We ran DFT (r2SCAN) on IBr₃ (#2) (constrained to the ICl₃ lattice) and found that its calculated smallest valence-to-conduction band gap at the same k-point is 1.361 eV.